* monoclinic Cs2SiSe4 in C2/m: DFT-r2SCAN r2SCAN electronic dielectric constant 4.07
* orthorhombic nickel zinc boride Ni2ZnB2 in Cmmm: r²SCAN+rVV10 magnetic moment 0.00 μB/atom
* monoclinic copper vanadium oxide CuVO4 in C2/c: DFT-r2SCAN cell volume per atom 14.9 Å³/atom
* ScIr2In in Fm-3m: DFT-HSE06 calculated band gap 0.00 eV